DFT results

crystal; space group; case; theory; remark; surface energy γ [J/m^2]
Y2Cu2Ga; C2/c; (010) surface, 10.8 Å film; r²SCAN+SOC; doubtful: it includes the strain energy of another functional's geometry; 1.4
(010)-oriented CdSnAsSb surface; No. 9; 13.4 Å film; HSEsol; doubtful: it includes the strain energy of another functional's geometry; 0.5